Calculated properties

With r2SCAN+D3(BJ)-ATM, we obtain for the (001) surface of Sc5GeS4 [I4/m] (10.4 Å film) an E_surf of 0.83 J/m^2.